Calculated properties

Within r²SCAN, niobium replacing silicon (NbSi) in zircon-type HfO₄Si is found to have a distance from the Nb atom to its nearest neighbour, O (charge +1) of 1.82 Å, a displacement of the Nb atom from the lattice site (charge +1) of 0.00 Å, a distance from the Nb atom to its nearest neighbour, O (charge 0) of 1.87 Å, a displacement of the Nb atom from the lattice site (charge 0) of 0.00 Å, a distance from the Nb atom to its nearest neighbour, O (charge -1) of 1.92 Å and a displacement of the Nb atom from the lattice site (charge -1) of 0.00 Å.